Computed values

Mn-on-Si substitution at the tetragonal-WSi2(110)/3C-SiC(111) coincidence interface, Si-terminated on the SiC side, optimal segregation site, A = 0.71 nm² per solute, coincidence lattice of 4:9 surface meshes, azimuthal rotation 0.2°, SiC strained by -1.7% and -2.5% by DFT (r2SCAN) (remark: an idealized interface, with no sites tried inside the SiC) -> distance from the Mn solute to the nearest Si atom 2.39 Å, distance from the Mn solute to the nearest W atom 2.59 Å, Bader charge of the Mn solute 0.31 e, m_Hirshfeld of the Mn solute 2.61 Bohr magnetons, volume of the Voronoi polyhedron around the Mn solute 14.5 Å3